hexagonal Li3Sb, neutral Sb self-interstitial (Sb_{i}), biaxially strained by +2.4% in the (0001) plane, cell of 24 atoms
functional: PBEsol
largest shift of a host atom: 2.331 Å

(100)-oriented tetragonal FrK2CrO4 surface (I-42m), thickness t = 9.6 Å
functional: PBEsol
remark: doubtful: the cell isn't fully relaxed
computed band gap: 0.0 eV

rhombohedral BaPb2C2O6F2 (R-3m), 2D sheet, 3-layer slab
functional: rVV10
cleavage energy: 0.6 J/m²

β-AgAlO2, substitutional Fe on the Al site (Fe_{Al}), substitution level 1/8
functional: WC
net spin moment of the cell: 5 μB
largest spin moment on one atom: 3.870 μB

triclinic Cs3MnO3 (P1), substitutional Rb on the Cs site (Rb_{Cs}) (5-fold site), substitution level 1/12
functional: HSE06
substitution energy: 0.0 eV

monoclinic CoAl2Si2 (C2/m)
functional: r2SCAN
density of states within about 0.2 eV of the Fermi level: 0.271 states/eV per atom

monoclinic Cd5B3O9F (Cm)
functional: PBEsol
computed widest gap near the Fermi level: 1.700 eV
computed gap between filled and empty levels: 1.700 eV

rhombohedral AlN (R3m), substitutional P on the N site (P_{N}) (site 2 of 5), substitution level 1/35
functional: HSE06
computed widest gap near the Fermi level: 4.298 eV
computed gap between filled and empty levels: 4.298 eV
observed: undoped AlN (phase not stated): band gap = 6.28 eV (5 K, direct, optical absorption)

La3Mn2Sb3O14 (R-3m)
functional: LDA
largest spin moment on one atom: 4.775 μB

cubic Y3PbC (Pm-3m), substitutional Bi on the Pb site (Bi_{Pb}), substitution level 1/8
functional: r2SCAN
lattice constant a: 4.910 Å
mean distance from the doped site to its 12 nearest neighbours: 3.487 Å
change in volume per atom: -0.022 %

monoclinic ordered Al2Se0.5S2.5 (Cm)
functional: HSE06+D3(BJ)
mean electron mass: 0.51 electron masses

tetragonal Ti5Pd3 (P4/mmm), neutral Pd antisite on the Ti site (Pd_{Ti}) (site 2 of 3), 32-atom host supercell
functional: r2SCAN
density of states within about 0.4 eV of the Fermi level: 0.994 states/eV per atom

tetragonal Hf3RuZn2 (P4/mmm)
functional: PBEsol
lowest optical phonon at the zone centre (negative if imaginary): 71.80 cm⁻¹

hexagonal ordered Mg0.5Zn0.5O (P63mc), neutral interstitial Cu atom (Cu_{i}), 32-atom host supercell
functional: HSE06
computed widest gap near the Fermi level: 2.792 eV
computed gap between filled and empty levels: 0.000 eV
observed: Mg0.5Zn0.5O (alloy): band gap = 4.5 eV (film, metastable solid solution)

trigonal Ba3Ti2InO9 (P-3m1)
functional: vdW-DF2
density of states within about 0.4 eV of the Fermi level: 0.588 states/eV per atom
spin polarisation near the Fermi level: -21.03 %
largest spin moment on one atom: 0.163 μB

(001)-oriented monoclinic Ba8AuIn2 surface (C2/m), thickness t = 22.7 Å
functional: HSE06
remark: doubtful: it includes the strain energy of another functional's geometry
surface energy: 0.4 J/m²

(100)-oriented tetragonal AgZnVO4 surface (I-4), thickness t = 5.1 Å
functional: PBEsol+U
remark: doubtful: it includes the strain energy of another functional's geometry
surface energy: 0.6 J/m²

calcium titanate-type MgAl2O4, substitutional Pt on the Al site (Pt_{Al}), substitution level 1/12
functional: r2SCAN
net spin moment of the cell: 1 μB
largest spin moment on one atom: 0.575 μB

tetragonal ordered Sc0.75In0.25N (I4/mmm), substitutional C on the N site (C_{N}) (next to 2 In and 4 Sc), 6.25% C doping
functional: PBEsol
remark: doubtful
net spin moment of the cell: 0.272 μB
largest spin moment on one atom: 0.074 μB

hexagonal Zr2Mo3Ir (P63/mmc)
functional: MS-B86bl
remark: doubtful: it includes the strain energy of another functional's geometry
energy of formation: -0.4 eV per atom

trigonal Mg2MnI6 (P-31m), 2D sheet, 2-layer slab
functional: LDA+U
largest spin moment on one atom: 4.552 μB

orthorhombic ordered Ba0.25Sr0.5Ca0.25S (Cmmm)
functional: r2SCAN
hole mass (harmonic mean over directions): 0.570 m_e
shear modulus (Hill average): 33.22 GPa
Young's modulus (Hill average): 82.14 GPa
energy of mixing from Sr3CaS4 and Ba3CaS4 in the Cmmm structure: -1.915 meV/atom
Poisson's ratio (Hill average): 0.236
longitudinal speed of sound in a polycrystal: 5.175 km/s

tetragonal Mg2ZrFeRh4 (P4/mmm), substitutional Cu on the Mg site (Cu_{Mg}) (site 1 of 2), substitution level 1/8
functional: r²SCAN+rVV10
remark: doubtful: it includes the strain energy of another functional's geometry
substitution energy: 1.3 eV

monoclinic Ba2Ag2Sn (C2/c)
functional: PBEsol
volume: 29 Å³ per atom

monoclinic YP5 (P21/m)
functional: GAM
computed band gap: 0.4 eV

tetragonal NdIr2Ge2 (P4/nmm)
functional: LDA+U
net moment: 0.6 μB per atom

InSiS3, 2D sheet
functional: r2SCAN
hole mass (harmonic mean over directions): 3.167 m_e

Sc3Ru2Co, (110) film, about 9 Å thick ({110} on the underlying cubic axes), with Mg for the outermost Co
functional: BEEF-vdW
density of states within about 0.2 eV of the Fermi level: 0.843 states/eV per atom

tetragonal Ca5Ag4Zn (P4/mmm)
functional: BEEF-vdW
density of states within about 0.2 eV of the Fermi level: 0.761 states/eV per atom

(100)-oriented tetragonal CaRhSi surface (P4/nmm), thickness t = 14.3 Å
functional: TM
density of states within about 0.2 eV of the Fermi level: 0.572 states/eV per atom

(100)-oriented tetragonal PrIr2Ge2 surface (P4/nmm), thickness t = 4.2 Å
functional: PBEsol
mean distance to the nearest neighbour: 2.539 Å
distance between the film's outermost nuclei: 2.832 Å
shortest distance between two atoms: 2.461 Å

orthorhombic TlSn2Br5 (Fmmm), substitutional Ge on the Sn site (Ge_{Sn}), substitution level 1/8
functional: LDA
remark: doubtful: it includes the strain energy of another functional's geometry
substitution energy: 0.9 eV